Computed values

With r²SCAN+rVV10, we obtain for Ca2N [Fd-3m] an energy of formation of -0.92 eV/atom.
Calculations on NaZnIn2(PO4)3 [C2/c] with r2SCAN yield a density of 4.34 g/cm³, an energy above competing phases of 2 meV/atom and a cohesive energy of 4.98 eV/atom.
Calculations on alpha-ThSi2-type LaSi2 [I41/amd] (temperature: 1200) with PET-MAD yield a difference between the largest and the smallest expansion along the cell's axes, from 300 K to 1200 K, in dynamics under a universal potential of 12.9 10⁻⁶/K.
With r2SCAN, we obtain for Zr5Ge3Te [Aea2] a density of 7.20 g/cm³, an energy above competing phases of 35 meV/atom, a cohesive energy of 5.61 eV/atom and a states at Fermi level of 0.33 per eV per atom.
Calculations on Tl2Mg3Te4 [P-3m1] with a learned potential, on slabs that it relaxed and DFT didn't yield a mean surface energy of the equilibrium shape, from slabs that a learned potential relaxed and DFT didn't of 0.30 J/m², a share of the equilibrium shape on its main form of face, from slabs that a learned potential relaxed and DFT didn't of 51 %, a flatness of the equilibrium shape, from slabs that a learned potential relaxed and DFT didn't of 2.24, an elongation of the equilibrium shape, from slabs that a learned potential relaxed and DFT didn't of 1 and a sphericity of the equilibrium shape, from slabs that a learned potential relaxed and DFT didn't of 0.80.
Calculations on Ni21B20 [C2/m] with r2SCAN yield a bulk modulus of 221 GPa.
Calculations on ordered RuTe0.25Se1.75 [P21] with r²SCAN+rVV10 yield a bulk modulus of 149 GPa.
With r2SCAN, we obtain for the (210) surface of HfNiP [Pnma] (no spin) a work function of 3.92 eV.
Calculations on a LiPt2Al(331) slab [Fm-3m] with r²SCAN+rVV10 yield a work function of 4.25 eV.
Calculations on K2PtO2 [I4/mmm] with r²SCAN+rVV10 yield a shear modulus of 17 GPa and a Young's modulus of 44 GPa.
With r2SCAN, we obtain for a Mg6AgGa3(010) slab [P21/m] a surface energy of 0.61 J/m2.
Calculations on AgBi5Se8 [F-43m] with r²SCAN+rVV10 yield a binding energy of a hydrogen-like acceptor of 40.6 meV, an orbital radius of a hydrogen-like acceptor of 7.2 Å, a binding energy of a hydrogen-like donor of 7.7 meV, an orbital radius of a hydrogen-like donor of 36.3 Å and a static permittivity that screens a point charge of 24.8.
Calculations on Co3V2O8 [R-3m] with r²SCAN+U yield a calculated least direct gap of 2.42 eV.
Calculations on a TlVO3(010) slab [Pbcm] with r²SCAN+U+rVV10 yield an ionization energy of 7.20 eV.
With vdW-DF-cx, we obtain for BaZnSi3P4 [P21/m] an energy of formation of -0.43 eV/atom.
With r²SCAN+rVV10, we obtain for ordered Hg0.45Cd0.45Zn0.1Te0.2S0.8 [P2] a bulk modulus of 57 GPa.